Simulation summary

Task: estimate the r2SCAN+rVV10 with PBEsol's Born charges and ε∞ result for the perovskite phase of LaScO$_{3}$ ((111) film at 0% biaxial strain, space group Pnma, pseudocubic axes a ≤ b ≤ c, single domain at 0 K and fixed strain) (remark: not checked against measurements; functionals give different space groups).
Answer: isotropic average of the static dielectric tensor 30.4, static ε$_{r}$ perpendicular to the film surface 29.7, static dielectric constant ε$_{0}$ in the a direction 30.1, static permittivity ε$_{b}$ 30.6 and static dielectric constant along c 30.6

Q: What does r2SCAN+rVV10 give for tetragonal (P42/nmc) HfO2 with Si on 6.25% of the cation sites (clamped to the polar phase's (111) plane at -2% biaxial strain, in its own lowest orientation, one quasi-random Hf30Si2O64 cell) (remark: this method missed its lab check; the tetragonal cell is distorted, and is tetragonal only on average)?
A: The ⟨ε^S⟩, static relative permittivity is 25.6, the static permittivity normal to the film at fixed strain, with its fourfold axis at about 55° to the film's normal is 22.4, the ε$_{min}$^S (static, smallest principal value) is 17.9, the intermediate principal low-frequency dielectric constant at constant strain, ionic plus electronic is 23.0 and the largest principal static dielectric constant at fixed strain is 35.8.

Task: estimate the PBEsol result for MgO in the rock-salt structure with Be occupying 4 of the 16 Mg sites in the cell (one quasi-random cell, (111) film clamped to the lattice of TiN, space group P1, pseudocubic axes a ≤ b ≤ c, single domain at 0 K and fixed strain) (remark: the same calculation in r2SCAN+rVV10 missed its lab check; for one orientation of the dopants; r2SCAN+rVV10 misses the rise in permittivity seen in real (Be,Mg)O films).
Answer: isotropic average of the static dielectric tensor 10.4, static ε$_{r}$ perpendicular to the film surface 9.75, static dielectric constant ε$_{0}$ in the a direction 9.97, static permittivity ε$_{b}$ 10.4 and static dielectric constant along c 10.7

Q: What does HSE06 give for O-deficient, Al-doped monoclinic HfO$_{2}$ (P21/c), 18.8% of cation sites holding Al and 4.69% of O sites empty for charge neutrality (cell and ions relaxed to zero stress, single Hf$_{26}$Al$_{6}$O$_{61}$ SQS cell)?
A: The ⟨ε^S⟩, static relative permittivity is 16.2, the ε$_{min}$^S (static, smallest principal value) is 14.6, the intermediate principal low-frequency dielectric constant at constant strain, ionic plus electronic is 16.8 and the largest principal static dielectric constant at fixed strain is 17.1.

Task: estimate the LDA result for rutile TiO2 with 1 Mg for Ti and 1 O vacancy in 8 formula units (lowest arrangement found, stress-free, space group Cm, the ideal rutile cell's axes a ≤ b, single domain at 0 K and fixed strain) (remark: the same calculation in r2SCAN+rVV10 missed its lab check; the cell is polar, so this may be a frozen ferroelectric's response; undoped rutile TiO2 comes out much too soft).
Answer: isotropic average of the static dielectric tensor 70.6, static dielectric constant ε$_{0}$ in the a direction 63.0, static permittivity ε$_{b}$ 63.0 and static dielectric constant along c 85.7

Task: estimate the PBEsol result for F-doped anatase TiO$_{2}$ with 4 F substituting for O and 1 titanium vacancy per 16 formula units (lowest in energy of the arrangements tried, relaxed to σ$_{ij}$ = 0, C2 space group, ideal anatase frame with a ≤ b, one domain, fixed-strain response at 0 K) (remark: the same calculation in r2SCAN+rVV10 missed its lab check).
Answer: isotropic average of the static dielectric tensor 50.2, static dielectric constant ε$_{0}$ in the a direction 62.6, static permittivity ε$_{b}$ 62.6 and static dielectric constant along c 25.5

Q: What does r2SCAN give for the tetragonal polymorph of ZrO$_{2}$ (P42/nmc) (coherent with the (011) plane of the polar phase at -2% biaxial strain, in its own most stable orientation) (remark: the same calculation in r2SCAN+rVV10 missed its lab check; functionals disagree widely)?
A: The ⟨ε^S⟩, static relative permittivity is 80.3, the clamped out-of-plane static dielectric constant with the c axis lying in the film plane is 181.0, the ε$_{min}$^S (static, smallest principal value) is 18.3, the intermediate principal low-frequency dielectric constant at constant strain, ionic plus electronic is 41.7 and the largest principal static dielectric constant at fixed strain is 181.0.

Q: What does LDA give for perovskite SrTiO3 with 5 Ba for Sr in 8 formula units (one quasi-random cell, stress-free, space group Cm, pseudocubic axes a ≤ b ≤ c, single domain at 0 K and fixed strain) (remark: the same calculation in r2SCAN+rVV10 missed its lab check; functionals disagree over twofold along one direction; the cell is polar, so this may be a frozen ferroelectric's response; omits the quantum motion that keeps real SrTiO3 non-polar)?
A: The isotropic average of the static dielectric tensor is 190, the static dielectric constant ε$_{0}$ in the a direction is 213, the static permittivity ε$_{b}$ is 178 and the static dielectric constant along c is 178.

Task: estimate the r2SCAN result for t-phase HfO$_{2}$ (P42/nmc) with 6.25% Al (cation-site basis) and 1.56% compensating O vacancies (O-site basis) (in-plane cell vectors of the polar phase's (111) plane scaled by 0% biaxial strain, own orientation of lowest energy, one special quasi-random Hf$_{30}$Al$_{2}$O$_{63}$ cell) (remark: the same calculation in r2SCAN+rVV10 missed its lab check; the tetragonal cell is distorted, and is tetragonal only on average).
Answer: ⟨ε^S⟩, static relative permittivity 29.5, static permittivity normal to the film at fixed strain, with its fourfold axis at about 55° to the film's normal 30.0, ε$_{min}$^S (static, smallest principal value) 20.8, intermediate principal low-frequency dielectric constant at constant strain, ionic plus electronic 31.6 and largest principal static dielectric constant at fixed strain 36.0

Q: What does LDA give for rutile TiO2 with 1 Be for Ti and 2 Ta for Ti in 8 formula units (lowest arrangement found, stress-free, space group Cm, the ideal rutile cell's axes a ≤ b, single domain at 0 K and fixed strain) (remark: the same calculation in r2SCAN+rVV10 missed its lab check; the rutile cell is partly reconstructed; the cell is polar, so this may be a frozen ferroelectric's response; undoped rutile TiO2 comes out much too soft)?
A: The isotropic average of the static dielectric tensor is 69.0, the static dielectric constant ε$_{0}$ in the a direction is 58.3, the static permittivity ε$_{b}$ is 97.1 and the static dielectric constant along c is 51.6.

Q: What does r2SCAN+rVV10 give for Y,Ga-codoped m-ZrO$_{2}$ (P21/c), 3.12% Y and 3.12% Ga per cation site, compensating V_O on 1.56% of O sites (cell and ions relaxed to zero stress, single Zr$_{30}$YGaO$_{63}$ SQS cell)?
A: The ⟨ε^S⟩, static relative permittivity is 19.7, the ε$_{min}$^S (static, smallest principal value) is 16.8, the intermediate principal low-frequency dielectric constant at constant strain, ionic plus electronic is 20.5 and the largest principal static dielectric constant at fixed strain is 21.7.

Q: What does r2SCAN+rVV10 with PBEsol's Born charges and ε∞ give for MgO in the rock-salt structure with Be occupying 4 of the 16 Mg sites in the cell (one quasi-random cell, (111) film at +2% biaxial strain, space group P1, pseudocubic axes a ≤ b ≤ c, single domain at 0 K and fixed strain) (remark: this method missed its lab check; for one orientation of the dopants; r2SCAN+rVV10 misses the rise in permittivity seen in real (Be,Mg)O films)?
A: The isotropic average of the static dielectric tensor is 10.1, the static ε$_{r}$ perpendicular to the film surface is 9.63, the static dielectric constant ε$_{0}$ in the a direction is 9.77, the static permittivity ε$_{b}$ is 10.2 and the static dielectric constant along c is 10.4.